Computed values

Within PBE, ordered Sn₀.₅Ge₀.₅ [P6₃mc, No. 186] (remark: doubtful: it includes the strain energy of another functional's geometry) is found to have a total-energy difference E − E_P3̄m1 of -81.04 meV per atom. HfLi₈O₆ [R3̄, No. 148] (biaxial ε∥ = +1.6%, (0001) plane) was studied in MACE-MPA-0 (machine-learned potential), where its volume per atom equals 9.3 Å^3/atom.